First-principles data

Within r²SCAN with semicore states, a Zn atom (bonded to 4 O at 1.90 to 2.01 Å) in amorphous InGaZnO4 (defect-free, quenched sample 8) (remark: such values missed their lab check; a learned potential made the glass) is found to have a zinc-67 quadrupolar coupling C_Q of -13.8 MHz.